DFT results

Compound & Symmetry & System & Functional & Result \\
\hline
Li3CeBi2 & P-3m1 & +1.5% biaxial strain in the (10-10) plane & TASK & largest local spin magnetic moment μ$_{spin}$ 0.962 μ_B \\
TlPt$_{2}$Hf$_{2}$Sb & No. 122 & - & revPBE0 & theoretical E$_{gap}$ 1.70 eV \\
CaSrSi & No. 216 & - & DFT (LDA) & CBM effective mass 0.47 m0 \\
ZnTe & No. 181 & -1.6% strain applied along the [1$\bar{1}$00] axis & DFT (PBEsol) & energy relative to the unstrained structure 1.671 meV per atom; applied uniaxial stress (σ > 0 for tension) -1.108 GPa \\